Computed values

Crystal, Case, Theory, Length of the new Hf-Ge bond in the product [Å]
"Ge(111), with one H on each top Ge atom", "reaction Ge-H* + HfCl4 → Ge-HfCl3* + HCl (ligand exchange on a hydrogen-ended surface), slab model with a 1.25 nm² lateral cell", r2SCAN+rVV10, 2.69